{"formula": "Sc5Ag4Au", "sg": "P4/mmm", "xc": "r²SCAN", "shear modulus μ [GPa]": 36.4, "elastic modulus [GPa]": 96.6, "transverse contraction ratio": 0.33, "crystallographic density Dx [g/cm3]": 7.15, "K [GPa]": 93.9, "universal anisotropy index A^U": 0.72}
{"formula": "CrPd6Au5", "sg": "P2/m", "xc": "r²SCAN", "shear modulus μ [GPa]": 38.0, "elastic modulus [GPa]": 106, "transverse contraction ratio": 0.39, "crystallographic density Dx [g/cm3]": 14.5, "K [GPa]": 165, "universal anisotropy index A^U": 2.6}